DFT results

Within r2SCAN, BAs (F-43m, cubic) (fully relaxed (001)[100] shear deformation) is found to have a shortest interatomic distance d(B–As) at the highest stress for pairs that were neighbours before straining of 2.01 Å and a d_max(B–As) at peak stress over pairs that are neighbors at zero strain of 2.29 Å.
The Pt-Sn pair (Pt(Si)–Sn(Si)) in Si-I (charge -1, spin 1/2, about C1 symmetry, nucleus: Pt with 3 Si at 2.31 Å and 1 Sn at 2.56 Å, part of the defect and with the most spin) was studied in HSE06 (remark: transition-metal guests' couplings missed their lab check; sensitive to the k-mesh; much of the isotropic part may be the PAW potential's error; rough, as it's sensitive to the k-mesh; the orbital term is left out, and may be large), where its isotropic ¹⁹⁵Pt hyperfine coupling constant A_iso equals -249 MHz.
a freestanding (101)-oriented tetragonal ZrO2 (P42/nmc) thin film with a thickness of 6 cation layers (indexed on a 3.6 × 3.6 × 5.2 Å cell, with 2 H2O taken up on each face, doped with 1 Sr for Zr and 1 O vacancy per 45 Å² cell, dopants in the outermost cation layer) was studied in r²SCAN+rVV10 (remark: not checked against measurements; sensitive to the arrangement of H), where its Δ(E_vac,near − E_vac,far) on doping (faces near to and far from the dopants) equals -1.14 eV.
Sc on Al's site in Al2SbAs (P-4m2) (an ordered alloy) was studied in HSE06, where its sole stable charge state equals 0.00 e.